Simulation summary

O-deficient site (V_O) with added F close to the a-La2O3/a-SiO2 interface, distance from interface 1 into the amorphous La2O3: 2.4 Å / DFT (r2SCAN) (remark: one site in one model; the glass itself may hold the carrier; a lower electronic state wasn't relaxed; includes a wider rearrangement of the stack; the same calculation in HSE06 missed its lab check) / 0/-1 CTL referenced to the VBM of amorphous La2O3 3.56 eV